## AgCr₄MnSe₈ (I-4m2, #119), S replacing Se (S_Se) (next to 3 Cr and 1 Mn), 1 out of 16
HISS results
net spin magnetization integrated over the cell: 32.01 μ_B
maximum atom-resolved spin moment: 4.487 μ_B

## Fe₄Co₅Ni₇ (P2/m, #10), neutral antisite Fe on the Ni sublattice (Fe_Ni) (site 4 of 4), 32-site supercell, all Δμ = 0 relative to the elemental phases
r2SCAN meta-GGA results
formation enthalpy: 0.32 eV